Ra2CaPoO6 (Fm-3m) was studied in r2SCAN, where its convex hull distance ΔE_hull equals 0.0 meV per atom, its cohesive energy equals 4.76 eV atom⁻¹, its density equals 8.09 g/cm^3 and its formation energy with SOC equals -2.260 eV atom⁻¹.